ZrPtSi (Pnma)
functional: HSE06 hybrid DFT
calculated energy gap between occupied and unoccupied states: 0.000 eV